First-principles data

DFT-r2SCAN gives CaAlZr6N8 (space group R3m) a B0 of 227 GPa. DFT-r2SCAN gives Y2GeO5 (space group Pnma, orthorhombic) a B0 of 152 GPa. r2SCAN+rVV10 predicts that zinc palladium oxide (ZnPdO3) (space group C2/m, monoclinic) has a B0 of 151 GPa. DFT-r2SCAN predicts that indium hafnium oxide (In7HfO12) (space group R-3, rhombohedral) has a B0 of 162 GPa.